First-principles data

DFT (PBEsol) gives the (010) surface of InAlN2 (space group Pna21) (16.6 Å film) a surface energy of 1.88 J m⁻².
SG4 gives rhombohedral NiCu₄Al₂ (space group R3m) an electronic density of states near the Fermi level (within about 0.4 eV) of 0.422 states/eV per atom.
HISS predicts that the (101̄0) rhombohedral PbSnPo₂ surface (space group R3̄m) (t_film = 8.0 Å) (remark: doubtful: it includes the strain energy of another functional's geometry) has a surface energy of 0.27 J m⁻².
DFT (r2SCAN) predicts that a neutral Ba vacancy in Ba2SnBiO6 (space group Fm-3m) (40-atom cell) (remark: doubtful) has an electronic density of states near the Fermi level (within about 0.4 eV) of 0.080 states/eV per atom.
MACE-MPA-0 (machine-learned potential) predicts that the (010) monoclinic Zr₆C₅O surface (space group C2/m) (t_film = 14.8 Å) has a surface energy of 3.41 J m⁻².
TM predicts that a Nᵢ⁰ center in rhombohedral Ag₄Cu₃ (space group R3̄m) (28-atom host supercell) has an electronic density of states near the Fermi level (within about 0.4 eV) of 0.307 states/eV per atom.
DFT (PBEsol) predicts that tetragonal Nb₄VIr₅ (space group P4/mmm) has an electronic density of states near the Fermi level (within about 0.2 eV) of 0.899 states/eV per atom.
DFT (r2SCAN) predicts that the (001) cubic VAl₁₂ surface (space group Im3̄) (t_film = 11.3 Å) (remark: doubtful: the cells may be in different spin or electronic states, so their differences needn't come from the stated change) has an electronic density of states near the Fermi level (within about 0.2 eV) of 0.450 states/eV per atom.